{"compound": "trigonal InCaCsBr6", "space_group": "P312", "method": "mBEEF", "electron effective mass [mₑ]": 0.85}
{"compound": "orthorhombic Al3PAsSb", "space_group": "C2221", "method": "TASK", "electron effective mass [mₑ]": 0.31}
{"compound": "HgZn4STe4", "space_group": "R3m", "method": "EV93", "electron effective mass [mₑ]": 0.10}
{"compound": "monoclinic Ga2Si2O7", "space_group": "P21/c", "method": "DFT (PBEsol)", "electron effective mass [mₑ]": 0.38}
{"compound": "trigonal Zn2SrSb2O8", "space_group": "P-3", "method": "DFT (r2SCAN)", "electron effective mass [mₑ]": 0.40}
{"compound": "Sb2Te3Se2", "space_group": "Cm", "method": "HSE06+D3(BJ)", "remark": "doubtful", "electron effective mass [mₑ]": 0.16}
{"compound": "monoclinic Al2GaInO6", "space_group": "C2/c", "method": "rMS-RPBEl", "electron effective mass [mₑ]": 0.34}
{"compound": "monoclinic Au2RbCsSSe", "space_group": "Pm", "method": "DFT (r2SCAN)", "electron effective mass [mₑ]": 0.31}